Crystal	Space group	System	Functional	Median mean free path Λ of thermal energy carriers [nm]	Median group velocity of heat-carrying phonons [km/s]	Median relaxation time of heat-carrying phonons [ps]
BaSrMgTeO6	F-43m	at 300 K	r2SCAN meta-GGA	4.3	2.9	2.0